Calculated properties

hexagonal La₂O₃, fluorine at the oxygen position adjacent to nitrogen at the oxygen position (F_O–N_O), charge -1, spin 1/2, on the O site with 6 La at a mean 2.73 Å and the O site with 4 La at a mean 2.39 Å, about Cs symmetry, nucleus: La with 7 O at 2.36 to 2.90 Å, with the most spin, mean of 2 alike by DD-PBE0 on HSE06 geometries (remark: this charge is never the stable one; the defect's images may have set the spin's place) → spin-up minus spin-down electron count in the atom's Voronoi cell 0.102 electrons
hydroxylated monoclinic HfO2(001), with 7.6 bridging OH per nm², As atom (bonded to 3 H, and to Hf of the surface) of intact adsorbed AsH3, coverage 0.95 per nm² by HSE06 ΔSCF on r2SCAN+rVV10 geometries (remark: not checked against measurements) → ΔBE(As 3d5/2) vs. gas-phase AsH₃ (reference As bonded to 3 H) -0.74 eV
zinc-blende GaAs (F-43m), interstitial Ag, charge +1, atom: Ga with 4 As at 2.40 to 2.54 Å and 1 Ag at 2.62 Å, 2.6 Å from the defect by r²SCAN → net Bader charge on Ga in the ground state 0.63 e, Ga Bader charge variation ΔQ with respect to the perfect lattice -0.04 e
amorphous Ta3N5, reaction Ta-N + HBr → Ta-Br + H-N of one molecule with one Ta-N bond, lowest found in a search over such bonds by r2SCAN+rVV10 (remark: this method missed its lab check on reaction energies; a learned potential made the glass; the search is unsure in glasses with a metal; the attacked bond doesn't fully break) → reaction energy relative to the gas-phase molecule and the pristine glass (negative = exothermic) -0.63 eV
missing As atom near the interface of an Al₂O₃ film on In₀.₅Ga₀.₅As(110), 0.6 Å into the In0.5Ga0.5As from interface 1, the upper (110) face of In0.5Ga0.5As against Al2O3, at a site bonded to 1 Al + 2 Ga + 1 In, Fermi level at the VBM of In0.5Ga0.5As, against grey As by HISS (remark: one site in one model; includes a wider rearrangement of the stack; not converged with the cell's size; not checked against measurements) → E^f (q = -1) 1.56 eV
MoO2(acac)2 adsorbed on Mo(321) precovered with 7.8 O per nm², 1.67 nm² cell, acac: acetylacetonate by optB88-vdW//rev-vdW-DF2 (remark: the same calculation in rev-vdW-DF2 missed its lab check on clean surfaces; an adsorbed state may be short-lived; it binds differently on the clean surface) → ΔE_ads relative to the clean surface (positive = weaker adsorption) 3.12 eV
reaction Co(CH3CH(CH3)NC(CH2)NCH(CH3)CH3)(iPr-amd)* → Co(iPr-amd)* + CH3CH(CH3)NC(CH2)NCH(CH3)CH3* on Co/Si-terminated CoSi2(110), iPr-amd: N,N'-diisopropylacetamidinate by rev-vdW-DF2 (remark: this method puts whole depositions too far uphill) → reaction energy relative to isolated adsorbed species, without coadsorbate interactions -2.59 eV
GeSe₂ in non-crystalline form, reaction Ge-Se + H2O → Ge-OH + H-Se of one molecule with one Ge-Se bond, scission of a representative 2.36 Å bond, with 4 Se around the attacked germanium and 2 Ge subtending 95° at the leaving selenium by r2SCAN+rVV10 (remark: barely checked against measurements; a learned potential made the glass; probably about 0.2 eV too low, to judge by coupled cluster on molecules; a higher saddle may lie on the way) → transition state energy E_TS (referenced to the free gas and pristine glass) 0.77 eV, energy barrier relative to the most stable pre-reaction complex at the bond 1.21 eV
amorphous In-Ga-Zn oxide (In:Ga:Zn = 5:1:6), O atom (bonded to 3 In and 1 Zn; 2.69 Å from the defect) at interstitial H (charge -1; as H on metal; nearest metals Zn at 1.7 Å, Zn at 1.9 Å, In at 2.3 Å, Zn at 2.5 Å and Zn at 3.1 Å) by r²SCAN (remark: not checked against measurements; a learned potential made the glass; usually not the lowest form at this charge; includes a lasting rearrangement of the glass; without the cell's charged background, about 0.2 eV higher per unit of positive charge; with the core hole its sign may differ) → O 1s binding energy shift without final-state effects, relative to the O average in the defect-free film -0.02 eV, initial-state O 1s core-level binding energy shift relative to the same atom in the defect-free structure -0.33 eV
bilayer of GaSe-type Ga2SSe (Se-Ga-Ga-S from the bottom) on ZrS2 in AbC BaaB stacking, stacking listed bottom to top, anions in uppercase, layers strained to a common in-plane lattice constant by HSE06-D3(BJ) on r2SCAN+rVV10 geometries (remark: not checked against measurements) → electrostatic potential offset between vacuum plateaus (top minus bottom) -231.0 mV
a-In-Ga-O (cation ratio In:Ga = 1:5), O atom (bonded to 1 In and 3 Ga; 2.70 Å from the defect) at interstitial H (charge +1; as a hydroxyl; nearest metals Ga at 2.5 Å, In at 2.6 Å, Ga at 2.6 Å, In at 2.6 Å and Ga at 2.7 Å) by r²SCAN (remark: such values missed their lab check; a learned potential made the glass) → ¹⁷O quadrupole coupling C_Q (eQV_zz/h) 3.13 MHz, electric field gradient asymmetry parameter 0.09
bare Ru(10-10) surface, recoil ejection of Ru from the surface, surface-normal outward recoil of the topmost Ru (8 Ru-Ru bonds to the surface), lateral cell 0.92 nm², 0 K by r²SCAN → mean length of the Ru-Ru bonds anchoring it to the surface, before the kick 2.63 Å, Bader partial charge on the recoil ruthenium atom before it is kicked -0.05 e, mean Bader charge on the bonded Ru neighbors before the kick -0.01 e
chromium-doped Hf₀.₅Zr₀.₅O₂ in the polar Pca2_1 phase, Cr on 12.5% of cation sites with compensating V_O on 3.12% of O sites, zero external stress, one special quasi-random Hf₁₄Zr₁₄Cr₄O₆₂ cell, domain-wall-free switching with interchange of the spacer and polar layers by GGA-PBEsol (remark: the same calculation in r2SCAN+rVV10 missed its lab check; real films switch at far lower fields) → ideal coercive field from the steepest point of the switching energy profile, forward 8.2 MV/cm, homogeneous-switching coercive field from the path's steepest slope, backward 6.0 MV/cm
OsAl (Pm-3m), free-standing 0.78 nm thick (111) film, 9 atomic layers, both faces Al-terminated, 300 K, current along [10-1], by projection on atomic spheres by r²SCAN → fraction of the ballistic conductance carried by layer 1 from the top (Al) 2.6 %, fraction of the ballistic conductance carried by layer 2 from the top (Os) 25.6 %, fraction of the ballistic conductance carried by layer 3 from the top (Al) 1.1 %, fraction of the ballistic conductance carried by layer 4 from the top (Os) 20.4 %, fraction of the ballistic conductance carried by layer 5 from the top (Al) 0.5 %
amorphous InGaZnO₄ generated with a cooling rate of 3 K/ps, Ga atom (bonded to 4 O; to 5 O without the defect; 2.27 Å from the defect) at an O vacancy with one H 3.4 Å away (charge -1; as H on metal; the missing O was bonded to 2 Ga and 2 Zn; the metals nearest to the vacant site are Zn at 1.3 Å, Zn at 1.6 Å, Ga at 2.3 Å, In at 2.8 Å and Ga at 3.2 Å) by LAK on r2SCAN geometries (remark: such values missed their lab check; a learned potential made the glass; it may ionize in a larger cell; metals trap two of the electrons, and in HSE06 such forms are almost never as stable as charge +1) → ⁷¹Ga QCC (C_Q) 19.8 MHz
GaN, lithium at the gallium position adjacent to an interstitial hydrogen atom (Li_Ga–Hᵢ), charge 0, spin 1/2, about Cs symmetry, nucleus: N with 4 Ga at 1.94 to 1.96 Å, 3.0 Å from the atom with the most spin, mean of 2 alike by HSE → nitrogen-14 hyperfine interaction tensor eigenvalue closest to zero 0.92 MHz, intermediate-magnitude principal value of the ¹⁴N hyperfine tensor 0.93 MHz, largest-magnitude principal value of the ¹⁴N hyperfine tensor 9.37 MHz, core spin-polarisation contribution to the ¹⁴N Fermi contact term -2.74 MHz
aqueous-phase scission of the silicon–oxygen bond in Si(OH)₃-OSiH₃ (a molecular model for SiO₂) by H₃PO₄, associative attack at 1 molar etchant, with 6 more water molecules included explicitly by r2SCAN-D4/SMD//B3LYP-D4 (remark: this method missed its lab check) → Gibbs free energy barrier at 25 °C (largest rise from the reactants or any preceding minimum) 67.4 kJ mol⁻¹, log10 of the per-bond transition state theory rate in s⁻¹ at 25 °C in 1 M etchant 1.0
the aqueous equilibrium [Zn(CH2N5)(H2O)5]⁺ ⇌ [Zn(CH2N5)(OH)(H2O)3] + H2O + H⁺, ligand, in any protonation state: 5-aminotetrazolate by ωB97M-V/SMD//B3LYP-D4 with 12 explicit outer waters plus a DLPNO-CCSD(T) correction found without them (remark: the same calculation in ωB97M-V/SMD missed its lab check; the method's mean absolute error on like measurements is 1.9 log units) → pK_a at 25 °C 5.6
adsorbed SiH₂CH₃ on iPr-dad-precovered (0.6 nm⁻²) Ni/Si-terminated NiSi(111), 1.54 nm² cell, iPr-dad: 1,4-diisopropyl-1,4-diazabutadiene by RPBE//rev-vdW-DF2 (remark: the same calculation in rev-vdW-DF2 missed its lab check on clean surfaces; the clean surface's cell may differ in width) → ΔE_ads relative to the clean surface (positive = weaker adsorption) 0.07 eV
Ca at the coincidence interface of Cu(111) with bcc Ta(110), substituting on the most compressed Cu site, one solute atom per 0.78 nm², matched at 14:10 surface cells, rotated by 10.2°, Ta strained by 3.1% and -2.7% by r²SCAN (remark: not checked against measurements; an idealized interface, with no sites tried inside the Ta) → energy of the segregated solute minus that of the solute on a substitutional site in bulk Cu 0.19 eV
Cl-adsorbed Ta(110) (θ = 6.5 Cl/nm², initially adsorbate-free surface), 0.92 nm² slab cell by r2SCAN+rVV10 (remark: from a provisional projection) → Cl-Ta ICOHP (avg.), added Cl attached to 3 Ta -2.49 eV, average Cl–Ta ICOBI of added Cl atoms coordinated to 3 Ta 0.34
aqueous-phase [B(C₂H₃O₂)₂(OH)(H₂O)], tetrahedral, singlet, ligand bound by 2 carboxyl O; ligand, in any protonation state: acetate by B3LYP-D4/C-PCM with no outer waters → maximum harmonic frequency ω_max 3756 cm^-1
C₂H₆* dissociation to C₂H₅* and H* on C54-phase TiSi₂(131) with mixed Si/Ti termination (indexed with a < b < c) by rev-vdW-DF2 (remark: not checked against measurements) → reaction energy relative to isolated adsorbed species, without coadsorbate interactions 0.26 eV
am-In₂O₃, O atom (bonded to 4 In; 2.92 Å from the defect) at interstitial H (charge -1; as H on metal; nearest metals In at 1.8 Å, In at 2.0 Å, In at 3.1 Å, In at 3.2 Å and In at 3.2 Å) by LAK on r2SCAN geometries (remark: such values missed their lab check; a learned potential made the glass; usually not the lowest form at this charge) → ¹⁷O quadrupole coupling C_Q (eQV_zz/h) 1.67 MHz